At the HSE06 on r2SCAN geometries level, an O atom (bonded to 2 In and 1 Zn; 3.53 Å from the defect) at an O vacancy (charge 0; the missing O was bonded to 3 In and 1 Ga; nearest metals In at 1.7 Å, In at 2.2 Å, Ga at 2.2 Å, In at 2.3 Å and Ga at 3.5 Å) in amorphous InGaZnO$_{4}$ (a-InGaZnO$_{4}$) (remark: such values missed their lab check; a learned potential made the glass; it may ionize in a larger cell) shows an oxygen-17 quadrupolar coupling C_Q of 5.07 MHz.